DFT results

Compound & Symmetry & Case & Functional & Remark & Result \\
\hline
FSeTl$_3$ (1 0 0) & No. 11 & 15.2-Å-thick slab & DFT (LDA) & - & ionization energy 4.04 eV \\
Al$_4$ScTi$_2$ & No. 139 & Zr at the Ti position (Zr$_{Ti}$), 1-in-8 replacement & r2SCAN+SOC & doubtful: it includes the strain energy of another functional's geometry & substitution energy 0.25 eV \\
AgGaTe$_3$Zn & No. 8 & - & PBEsol+D3(BJ) & doubtful: it includes the strain energy of another functional's geometry & formation energy -0.16 eV per atom \\
YScTe & P4/nmm & - & EV93 & - & density of states within about 0.4 eV of the Fermi level 0.837 states/eV per atom \\
Mn$_2$NbV & No. 123 & - & DFT-r2SCAN & - & lattice constant a 2.957 Å; lattice constant c 5.924 Å \\
Al$_2$BGaP$_4$ (11$\bar{2}$0) & No. 156 & 7.4-Å-thick slab & DFT-HSE06 & - & ionization energy 5.83 eV \\
CsP$_2$S$_7$V & No. 5 & Sb at the P position (Sb$_{P}$), 1-in-6 replacement & DFT-HSE06 & - & mean distance from the doped site to its 4 nearest neighbours 2.496 Å; change in volume per atom 3.319 % \\
HfNZr$_4$ (1 1 0) & No. 2 & 11.1-Å-thick slab & DFT-r2SCAN & - & mean distance to the nearest neighbour 2.363 Å; distance between the film's outermost nuclei 10.27 Å; shortest distance between two atoms 2.138 Å \\